At the BLYP level, HfZr2MoC4 in R3m, #160 (remark: doubtful: it includes the strain energy of another functional's geometry) shows an E_form of -0.8 eV/atom.
According to HSE06, ordered In0.4Ga0.2Al0.4As (010) in Imm2, #44 (film 4.1 angstroms in thickness) has a calculated bandgap of 2.2 eV.